At the GGA-PBEsol level, Pb4Hf2ZrSnO12 [Amm2] shows a density of 9.355 g/cm³, a mean distance to the nearest neighbour of 2.128 Å, a lattice constant a of 8.212 Å, a lattice constant b of 8.213 Å, a lattice constant c of 8.357 Å and a mean distance from Zr to its 6 nearest neighbours of 2.086 Å.
At the SevenNet-l3i5 (machine-learned potential) level, the (11-20) surface of wurtzite AlP [P63mc] (15.5 Å film) shows a surface energy of 0.82 J/m².
According to DFT-LDA, neutral oxygen in an interstitial position in monoclinic Au₇Cu [C2/m, monoclinic] (24-atom cell) has a density of states within about 0.4 eV of the Fermi level of 0.295 states/eV per atom.
According to GGA-PBEsol, hexagonal SrFCl [P6₃/mmc, hexagonal] has an energy of formation of -3.25 eV per atom.